DFT results

Compound  System  Method  Remark  Shortest bond length Ir-Ir [Å]  Longest bond length Ir-Ir [Å]  Bond length Ir-F (to the adsorbate) [Å]
(2×2) phase of fcc-site O on Ir(111) at 1/4 ML coverage  surface Ir atom (bonded to 9 Ir, and to F of the adsorbate; 1.2 Å below the adsorbate-free surface's top heavy atom; one of 2 alike) beside reacted F2 (split into 2 × F (on Ir)), adsorbate coverage of 0.98 per nm²  r²SCAN+rVV10  other products may be lower  2.69  2.73  1.94